Simulation summary

Formula, Case, Theory, Remark, Quadrupole coupling C_Q of ⁶⁷Zn [MHz]
low-density a-InGaZnO4 (ρ = 5.53 g/cm³), "Zn atom (bonded to 4 O; 3.16 Å from the defect) at an O vacancy (charge +2; the missing O was bonded to 1 Ga and 2 Zn; nearest metals Zn at 2.3 Å, Ga at 2.3 Å, Ga at 3.0 Å, Zn at 3.2 Å and Ga at 3.8 Å)", HSE06 on r2SCAN geometries, such values missed their lab check; a learned potential made the glass; includes a lasting rearrangement of the glass, 34.3